1. FeOsAs4 (space group P21212): r2SCAN density 9.37 g cm⁻³, decomposition energy ΔE_d (compound minus competing phases) 16 meV atom⁻¹, cohesive energy E_c 4.24 eV atom⁻¹